Simulation summary

Task: estimate the hybrid DFT (HSE06) result for Cr migration by the interstitial mechanism in InGaZnO4 (P2/m) (ordered crystalline, charge +3, unpaired electrons: 3) (remark: r2SCAN's barrier changed by +0.41 eV from the smaller supercell to the larger, so it may not be converged in the cell's size).
Answer: migration energy (E_m) parallel to [0 1 0] 1.34 eV

Q: What does hybrid DFT (HSE06) give for C migration by the interstitial mechanism in AlN (P63mc) (wurtzite, charge +2)?
A: The energy barrier for migration within the (0 0 1) plane is 1.40 eV.